First-principles data

According to r2SCAN+rVV10, the reaction PH3(g) → PH2* + H* (dissociative adsorption; PH2 goes to the Si atom and H to the Ge atom) at neighbouring atoms of two dimers in one row (bare Si and bare Ge) on clean Si(001)-(2×1) surface (periodic surface cell, 2.36 nm²) has a zero-point correction to the activation barrier (from the adsorbed state) of -0.12 eV, a zero-point correction to the transition-state energy (relative to the separated reactants) of -0.02 eV and a zero-point correction to the adsorption energy before reaction of 0.10 eV.
At the r2SCAN+rVV10 level, the etch step (*Ge)SiCl3 + Cl(g) → *Ge• + SiCl4(g) (Cl• breaking the last Si-Ge back bond, from the Si side; once the site has reacted with 2 Cl2; Ge in place of three of the site's Si neighbours) on Si(100)-(2×1), with one Cl on each dimer atom (1.18 nm² cell) (remark: includes the strain of a crowded layer) shows a zero-point correction to the activation barrier (from the adsorbed state) of -0.01 eV.
At the r2SCAN+rVV10 level, the etch step (*O)2SiF2 + CF2(g) → (*O)SiF2-CF2-*O (CF2 inserting into the Si-O back bond; once the site has reacted with 1 HF) on α-cristobalite SiO2(101) with 4.9 single silanols per nm² (1.63 nm² cell) shows a zero-point correction to the activation barrier (from the adsorbed state) of 0.02 eV, a zero-point correction to the transition-state energy (relative to the separated reactants) of 0.07 eV, a zero-point correction to the adsorption energy before reaction of 0.05 eV and a zero-point correction to the reaction energy (from the separated reactants to the product) of 0.11 eV.